crystal & system & functional & remark & molecular adsorption energy (negative if bound) [eV] \\
\hline
OH-terminated amorphous HfO2 (6.7 OH nm⁻²) & H2O adsorbed on a full inhibitor layer of 1-octanethiol (bound by OctSH + OH* → C8H17S* + H2O; 4.2 per nm²), lateral cell area: 1.19 nm² & rev-vdW-DF2//r2SCAN+rVV10 & r2SCAN+rVV10 missed its lab check on layers' densities and losses; one patch of a glass that a learned potential made & -0.97 \\
bare copper(111) & H2 adsorbed on a full inhibitor layer of 1,3-dimethylimidazol-2-ylidene (bound by IMe → C5H7N2* + ½ H2; 3.4 per nm²), lateral cell area: 1.48 nm² & r2SCAN+rVV10 & this method missed its lab check on layers' densities and losses & -0.05 \\
bare tungsten(110) & MoCl5 adsorbed on a full inhibitor layer of pinacolborane (bound by HBpin → BC6H12O2* + ½ H2; 2.7 per nm²), less one molecule per cell,, lateral cell area: 1.48 nm² & optB88-vdW//r2SCAN+rVV10 & not checked against measurements & -6.12 \\
(0001) facet of wurtzite-type ZnO bearing 5.6 bridging hydroxyl (OH) groups per square nanometer & MoO2Cl2 adsorbed on a full inhibitor layer of aniline (bound by aniline + OH* → C6H6N* + H2O; 4.9 per nm²), less one molecule per cell,, lateral cell area: 1.44 nm² & optB88-vdW//r2SCAN+rVV10 & not checked against measurements; includes a rearrangement of the surface; the polar slab has an unscreened field & -0.58 \\
bare molybdenum(110) & Mo(CO)6 adsorbed on a full inhibitor layer of diethyl sulfide (bound by Et2S → C2H5S* + C2H5*; 2.6 per nm²), lateral cell area: 1.54 nm² & rev-vdW-DF2//r2SCAN+rVV10 & not checked against measurements & -0.49 \\
OH-terminated amorphous Al2O3 (7.2 OH nm⁻²) & bis(acetylacetonato)dioxomolybdenum adsorbed on a full inhibitor layer of (dimethylamino)trimethylsilane (bound by SiMe3(NMe2) + H* → SiC3H9* + C2H7N; 2.7 per nm²), less one molecule per cell,, lateral cell area: 1.11 nm² & optB88-vdW//r2SCAN+rVV10 & not checked against measurements; crowded by its periodic images; one patch of a glass that a learned potential made; the slab has a lower form & -1.83 \\
hydroxylated rutile-type SnO2(110) with 4.7 μ1-OH and 4.7 μ2-OH per nm² & bis(ethylcyclopentadienyl)ruthenium adsorbed on a full inhibitor layer of (dimethylamino)trimethylsilane (bound by SiMe3(NMe2) + H* → SiC3H9* + C2H7N; 2.3 per nm²), less one molecule per cell,, lateral cell area: 1.29 nm² & HSE06-D3(BJ)//r2SCAN+rVV10 & not checked against measurements; sensitive to the slab's thickness & -1.01 \\
amorphous WO3 with 4.1 OH per nm² (a model of tungsten's native oxide), carrying the product of O-H* + Ru(tmm)(CO)3 → O-Ru(CO)3(tmm·H)* & H2 adsorbed, lateral cell area: 1.46 nm² & ωB97M-V//r2SCAN+rVV10 & not checked against measurements; one patch of a glass that a learned potential made & -0.09 \\
amorphous SiO2 with 4.1 OH per nm² & GaCl3 adsorbed on a full inhibitor layer of (dimethylamino)trimethylsilane (bound by SiMe3(NMe2) + H* → SiC3H9* + C2H7N; 2.8 per nm²), 1.45 nm² cell & r2SCAN+rVV10 & not checked against measurements; one patch of a glass that a learned potential made; the slab has a lower form & -0.68 \\
bare ruthenium(0001) & tris(acetylacetonato)iridium adsorbed, lateral cell area: 1.57 nm² & RPBE//r2SCAN+rVV10 & not checked against measurements; crowded by its periodic images; the adsorbed molecule has a nearly broken bond & 1.22 \\
clean TiN(100) & Mo(CO)6 adsorbed on a full inhibitor layer of diethyl sulfide (bound by Et2S → C2H5S* + C2H5*; 2.2 per nm²), less one molecule per cell,, lateral cell area: 1.78 nm² & rev-vdW-DF2//r2SCAN+rVV10 & not checked against measurements; the inhibitors move aside, over an unknown barrier & -0.78 \\
amorphous MoO3 with 4.1 OH per nm² (a model of molybdenum's native oxide) & Mo(C6H6)2 adsorbed, 1.46 nm² cell & HSE06-D3(BJ)//r2SCAN+rVV10 & not checked against measurements; a structure isn't fully relaxed; one patch of a glass that a learned potential made & -2.24 \\
amorphous Ta2O5 with 4.7 OH per nm², carrying the product of O-H* + Ru(EtCp)(dmpd) → O-Ru(EtCp)* + Hdmpd & H2 adsorbed, 1.27 nm² cell & optB88-vdW//r2SCAN+rVV10 & not checked against measurements; a bond of the adsorbed molecule is much longer than in the gas; one patch of a glass that a learned potential made; the precursor's own reaction is doubtful; the slab has a lower form & -0.37 \\
bare W-terminated (0001) WC & MoCl5 adsorbed on a full inhibitor layer of (dimethylamino)trimethylsilane (bound by SiMe3(NMe2) → SiC4H12N* + CH3*; 1.1 per nm²), lateral cell area: 0.88 nm² & optB88-vdW//r2SCAN+rVV10 & not checked against measurements & -3.58 \\
bare Co(0001) & H2O adsorbed on a full inhibitor layer of 3-hexyne (bound by hexyne → C6H9* + ½ H2; 3.4 per nm²), 1.47 nm² cell & optB88-vdW//r2SCAN+rVV10 & r2SCAN+rVV10 missed its lab check on layers' densities and losses & -0.24 \\
a-Si3N4 slab terminated by NH2 (4.3 nm⁻²) and NH (4.3 nm⁻²) & bis(hexafluoroacetylacetonato)copper adsorbed, lateral cell area: 2.33 nm² & rev-vdW-DF2//r2SCAN+rVV10 & not checked against measurements; a lower, reacted state exists; one patch of a glass that a learned potential made; the slab has a lower form & -1.35 \\
hydroxylated monoclinic ZrO2(-111), with 4.5 bridging OH per nm², carrying the product of Ru(acac)2(CO)2 → Ru(acac)(CO)2* + acac* & H2 adsorbed, 1.33 nm² cell & ωB97M-V//r2SCAN+rVV10 & not checked against measurements; the precursor's own reaction is doubtful & -0.11 \\
bare platinum(111) & bis(2,4-dimethylpentadienyl)ruthenium adsorbed, lateral cell area: 1.07 nm² & rev-vdW-DF2//r2SCAN+rVV10 & this method missed its lab check on desorption; its electronic state is in doubt; the adsorbed molecule has a nearly broken bond & -2.30 \\
OH-terminated hexagonal La2O3(0001) at a coverage of 10.0 OH nm⁻² & bis(ethylcyclopentadienyl)ruthenium adsorbed on a full inhibitor layer of aniline (bound by aniline + OH* → C6H6N* + H2O; 3.3 per nm²), less one molecule per cell,, lateral cell area: 1.20 nm² & ωB97M-V//r2SCAN+rVV10 & not checked against measurements; the slab has a lower form; the surface has many forms, and lower ones may exist & -1.14 \\